Calculated properties

| formula | symmetry | case | functional | remark | ΔE_sub [eV] |
|---|---|---|---|---|---|
| kesterite-type Cu2ZnGeSe4 | - | substitutional Pt impurity at the Cu site (Pt(Cu)) (site 1 of 2), 1 in 8 | PET-OMAD-S (machine-learned potential) | - | 1.12 |
| Al1 Ga1 O6 Y2 | R3 | substitutional In impurity at the Y site (In(Y)) (site 1 of 2), 1 in 8 | PBE+rVV10L | doubtful: it includes the strain energy of another functional's geometry | 4.68 |
| Al1 Li1 S2 | R3m | substitutional Pb impurity at the Al site (Pb(Al)), 1 in 7 | rSCAN | doubtful: it includes the strain energy of another functional's geometry | 2.49 |
| Al3 Ga1 In2 N6 | P3m1 | substitutional Se impurity at the N site (Se(N)) (site 6 of 6), 1 in 18 | GGA-PBE | - | 1.80 |
| Co1 Mn2 Ni1 Sb2 | R3m | substitutional Pb impurity at the Sb site (Pb(Sb)) (next to 3 Co and 1 Ni), 1 in 8 | GGA-PBEsol | - | 1.47 |
| Al4 As3 Sb1 | P-43m | substitutional Sn impurity at the Sb site (Sn(Sb)), 1 in 4 | optB86b-vdW | doubtful: it includes the strain energy of another functional's geometry | 1.45 |
| Co1 Ga5 Y1 | P4/mmm | substitutional Pd impurity at the Co site (Pd(Co)), 1 in 4 | r2SCAN+rVV10 | - | -0.51 |
| Al2 As8 Ga3 In3 | P3m1 | substitutional Pb impurity at the Ga site (Pb(Ga)) (site 2 of 3), 1 in 9 | GGA-PBE | doubtful | 1.07 |
| hcp Al | P6_3/mmc | substitutional In (In(Al)), 1 in 48 | MACE-MPA-0 (machine-learned potential) | - | 0.72 |
| Ir1 Pt3 Si4 | Pm | substitutional Sb impurity at the Si site (Sb(Si)) (site 4 of 4), 1 in 16 | r²SCAN | doubtful: it includes the strain energy of another functional's geometry | 1.85 |
| Al1 Mg2 Mn3 Se8 | R-3m | substitutional Cu impurity at the Mg site (Cu(Mg)), 1 in 4 | GGA-PBEsol | - | 1.49 |
| C1 Ge1 Si2 | Pmn2_1 | substitutional Ga impurity at the Si site (Ga(Si)) (4-fold site), 1 in 16 | PBE+D3(BJ) | doubtful: it includes the strain energy of another functional's geometry | -0.47 |
| Al1 Nb1 Ru4 Ti2 | R-3m | substitutional Pb impurity at the Al site (Pb(Al)), 1 in 4 | AM05 | doubtful: it includes the strain energy of another functional's geometry | 2.70 |
| B3 N2 P1 | P3m1 | substitutional C impurity at the N site (C(N)) (site 2 of 2), 1 in 8 | MACE-MPA-0 (machine-learned potential) | - | 1.58 |
| C5 Si4 Sn1 | P3m1 | substitutional In impurity at the Sn site (In(Sn)), 1 in 4 | SevenNet-l3i5 (machine-learned potential) | - | 0.37 |
| N5 Ti4 Zr4 | P-4m2 | substitutional Pb impurity at the Ti site (Pb(Ti)) (site 1 of 2), 1 in 8 | GGA-PBEsol | - | 2.29 |
| cubic BaSnO3 | - | substitutional Rb impurity at the Ba site (Rb(Ba)), 1 in 7 | SevenNet-0 (machine-learned potential) | - | 4.13 |
| Ba1 Mg2 P2 | P-3m1 | substitutional Ag impurity at the Mg site (Ag(Mg)), 1 in 12 | WC | doubtful: it includes the strain energy of another functional's geometry | 1.93 |
| stishovite (SiO2) | P42/mnm | Ga substituting for Si, 1 in 8 | LDA | doubtful: it includes the strain energy of another functional's geometry | 4.94 |
| cubic perovskite SrSnO3 | - | substitutional Bi impurity at the Sn site (Bi(Sn)), 1 in 8 | GGA-PBE | - | 2.90 |
| Mg1 O2 Zn1 | R-3m | substitutional Ga impurity at the Zn site (Ga(Zn)), 1 in 8 | PET-OMat-S (machine-learned potential) | - | 0.92 |
| GaAlP2 | P3m1 | Sn substituting for P (next to 3 Al and 1 Ga), 1 in 18 | LDA | doubtful: it includes the strain energy of another functional's geometry | 2.76 |
| Mo4SSe7 | Pm | Cl substituting for Se (site 5 of 7), 1 in 14 | rev-vdW-DF2 | - | 0.63 |
| Br1 Cl1 N2 Ti2 | R3m | substitutional S impurity at the Cl site (S(Cl)), 1 in 4 | PET-OMat-S+D3(BJ) (machine-learned potential) | - | 1.74 |
| Sc2AlInN4 | Pmm2 | C substituting for N (site 2 of 4), 1 in 16 | SevenNet-l3i5 (machine-learned potential) | doubtful: the cells may differ in a second way, such as a distortion that only some of them made, so their differences needn't come from the stated change | 2.51 |
| Ge3Si | P1 | Al substituting for Ge (site 1 of 9), 1 in 27 | GGA-PBE | doubtful: it includes the strain energy of another functional's geometry | 0.30 |
| Al3 As2 Sb1 | P3m1 | substitutional Si impurity at the Sb site (Si(Sb)), 1 in 4 | MACE-MPA-0+D3(BJ) (machine-learned potential) | - | 0.72 |
| Al2 Cu1 | P2/m | substitutional Zn impurity at the Al site (Zn(Al)) (next to 8 Al and 4 Cu), 1 in 24 | PET-MAD-S 1.6 (machine-learned potential) | - | 0.10 |
| Al1 As3 Ga2 | I-4m2 | substitutional Ni impurity at the Ga site (Ni(Ga)), 1 in 10 | GGA-PBE | - | 1.75 |
| Se1 Ta2 | P4/nmm | substitutional Nb impurity at the Ta site (Nb(Ta)) (8-fold site), 1 in 16 | vdW-DF-C09 | doubtful: it includes the strain energy of another functional's geometry | -0.27 |
| Pt4 S1 Te7 | P3 | substitutional Bi impurity at the Te site (Bi(Te)) (site 2 of 3), 1 in 21 | r²SCAN | doubtful: it includes the strain energy of another functional's geometry | -0.11 |
| Ga2 In1 N3 | R3 | substitutional As impurity at the N site (As(N)) (site 1 of 4), 1 in 12 | LDA | doubtful: it includes the strain energy of another functional's geometry | 1.76 |